DFT results

| Crystal | Space group | Case | Functional | Remark | Result |
|---|---|---|---|---|---|
| CsCaAt3 | Cmcm | - | DFT-PBEsol | - | ⟨ε_∞⟩ 4.272; directionally averaged long-wavelength refractive index 2.067 |
| Ir12 Ni1 Ru3 | Immm | - | PET-OMat-S (machine-learned potential) | - | bulk modulus 320 GPa |
| Co2 Ni5 Pt5 | C2/m | neutral cobalt monovacancy (V_Co), 36-site supercell | PBEsol+DMFT | - | largest local d moment surviving at long times in the paramagnet 1.535 μB; largest instantaneous d-shell magnetic moment 1.889 μB |
| La2 P1 Pd6 | R-3m | (0001) face, thickness t = 11.3 Å | DFT-HSE06 | doubtful: it includes the strain energy of another functional's geometry | γ_surf 0.90 J/m2 |